Simulation summary

formula & space group & theory & volume [Å³ per atom] \\
\hline
lutetium sesquiselenide & R3̄m & MACE-MPA-0+D3(BJ) (machine-learned potential) & 27.1 \\